First-principles data

low-cristobalite SiO2 (101) facet terminated by single silanols at 4.9/nm², C atom (in C6H15HfN2; bonded to 3 H and C; 4.1 Å above the adsorbate-free surface's top heavy atom) of the adsorbed product of the step O-Hf(NEtMe)3* → O-Hf(NEtMe)(NMeCHMe)* + HNEtMe (earlier: Hf(NEtMe)4 binds at O-H and loses NEtMe as HNEtMe), areal coverage of 0.61 per square nanometer; r²SCAN ΔSCF on r²SCAN+rVV10 geometries (remark: its lab check passed, but had no case like this; the product may have lower forms); C 1s BE (vs. E_vac of the adsorbate-free surface, one-point calibration to experiment): 289.95 eV
OH-terminated m-HfO2(-111) (terminal OH: 2.3 nm⁻², bridging OH: 2.3 nm⁻²), C atom (in C6H18HfN3O3; bonded to 3 H and N; one of 5 alike) of the adsorbed product of the step O-Hf(NMe2)3* + O3 → O-Hf(NMe2)2(NMeCH2-OOOH)* (earlier: Hf(NMe2)4 binds at O-H and loses NMe2 as HNMe2), areal coverage of 0.76 per square nanometer; PBEsol ΔSCF on r²SCAN+rVV10 geometries (remark: its lab check passed, but had no case like this; the product may have lower forms); C 1s BE (vs. E_vac of the adsorbate-free surface, one-point calibration to experiment): 290.15 eV